{"compound": "Ag₈In₈SbTe₇S₇I", "space_group": "P1", "method": "HSEsol", "calculated Eg^dir [eV]": 0.95, "mass per unit volume [g cm⁻³]": 5.67, "formation energy ΔEcp relative to the most competing phases [meV per atom]": 56}
{"compound": "Al₂CS", "space_group": "Pna2₁", "method": "HSE06", "calculated Eg^dir [eV]": 3.65}
{"compound": "Cu₂HgGeSeS₃", "space_group": "Cm", "method": "HSE06", "calculated Eg^dir [eV]": 0.94, "calculated band gap in the presence of spin-orbit coupling [eV]": 0.94}
{"compound": "As2O3", "space_group": "P1", "method": "r2SCAN", "calculated Eg^dir [eV]": 4.54, "experiment": "As2O3 (monoclinic, P21/c): band gap 4.0 eV"}
{"compound": "LaAuO₂", "space_group": "R-3m", "method": "HSE06", "calculated Eg^dir [eV]": 3.82, "calculated band gap in the presence of spin-orbit coupling [eV]": 3.44}
{"compound": "LiBeB5As", "space_group": "Cmce", "method": "HSE06", "calculated Eg^dir [eV]": 3.45}
{"compound": "YAlAs2", "space_group": "P3m1", "method": "HSE06", "calculated Eg^dir [eV]": 1.59, "calculated band gap in the presence of spin-orbit coupling [eV]": 0.86}
{"compound": "Na₂GaAlO₄", "space_group": "Pc", "method": "HSE06", "calculated Eg^dir [eV]": 5.42, "calculated band gap in the presence of spin-orbit coupling [eV]": 5.26}
{"compound": "GaVO₄", "space_group": "C2/m", "method": "HSE06", "calculated Eg^dir [eV]": 3.90}
{"compound": "spinel Lu₂CdSe₄", "method": "HSE06", "calculated Eg^dir [eV]": 1.51, "calculated band gap in the presence of spin-orbit coupling [eV]": 1.34}
{"compound": "La₂Te₃O₁₂", "space_group": "P-3m1", "method": "HSE06", "calculated Eg^dir [eV]": 4.18}
{"compound": "AgCu3I4", "space_group": "P-43m", "method": "HSE06", "calculated Eg^dir [eV]": 2.54}
{"compound": "CuZn₂AlS₄", "space_group": "I-4", "method": "HSE06", "calculated Eg^dir [eV]": 2.98, "mass per unit volume [g cm⁻³]": 3.76, "formation energy ΔEcp relative to the most competing phases [meV per atom]": 4}
{"compound": "Pb₃Mg₂Nb₄O₁₈", "space_group": "P2₁", "method": "HSE06", "calculated Eg^dir [eV]": 1.01, "calculated band gap in the presence of spin-orbit coupling [eV]": 1.04}
{"compound": "RbGa₄O(OH)₃F₈", "space_group": "Cm", "method": "HSE06", "calculated Eg^dir [eV]": 4.89, "calculated band gap in the presence of spin-orbit coupling [eV]": 4.82}
{"compound": "ZnGa2SeS3", "space_group": "Pnma", "method": "HSE06+D3", "calculated Eg^dir [eV]": 2.36, "mass per unit volume [g cm⁻³]": 4.23}